Calculated properties

| Compound | Space group | Case | Theory | Remark | Calculated energy gap [eV] | experiment |
|---|---|---|---|---|---|---|
| TlYbSe2 | P63/mmc, #194 | cell parameters taken from CsYbSe2 | PBE0 | 4f levels left out | 2.19 | - |
| Sc2H2FBr3 | P3m1, #156 | [11-20]–[0001] shear strain: +4.5% | HSE06+D3 | - | 4.01 | - |
| ordered WAl0.5In0.5S4 | Cm, #8 | - | HSE12s | - | 0.66 | - |
| K2TeCl4I2 | I4/m, #87 | - | GGA-PBEsol | - | 1.96 | - |
| Pd7Sn3 | C2/m, #12 | - | HSE03 | - | 0.00 | - |
| Cu2MnGeS4 | I-42m, #121 | -1% equibiaxial strain in (001) | GGA-PBEsol | - | 0.00 | unstrained Cu2MnGeS4 (Pmn21): band gap = 2.21 eV |
| Y6C2N | C2/m, #12 | - | GGA-PBEsol | - | 0.00 | - |
| Cu2ZnTiSe4 | I-42m, #121 | - | vdW-DF-cx | - | 0.46 | - |
| Pt4In3Ge | I4/mmm, #139 | - | rev-vdW-DF2 | - | 0.00 | - |
| AlIn2GaP3Sb | Pm | +0.8% biaxial strain in the (001) plane | B3LYP | - | 1.49 | - |
| CaSnBi2O8 | Imm2, #44 | - | GGA-PBEsol | - | 0.00 | - |
| TeSe | P1, #1 | +0.5% strain applied along the [100] axis | GLLB-SC | - | 1.33 | unstrained Se0.5Te0.5 (alloy, P3121): optical gap = 0.75 eV (approximate, nominal composition, optical absorption) |
| TiV5C4 | P4/m, #83 | - | HSE | - | 0.00 | - |
| Rb2LaReN4 | I-4, #82 | - | HSE12s | - | 2.91 | - |
| C10H2Cl2O2S2 | C2/c | - | HSE06+D3 | - | 1.80 | - |
| MgCo2BiO6 | R3, #146 | -1% equibiaxial strain in (0001) | GGA-PBEsol | - | 0.00 | - |